First-principles data

Within r2SCAN+rVV10, P213 PtAl(100) on I4/mmm NbGa3(101) is found to have an ideal work of separation of 2.89 J/m2, a shortest nearest-neighbour distance across the interface of 2.48 angstrom and a contact potential difference V_CPD of 0.01 eV.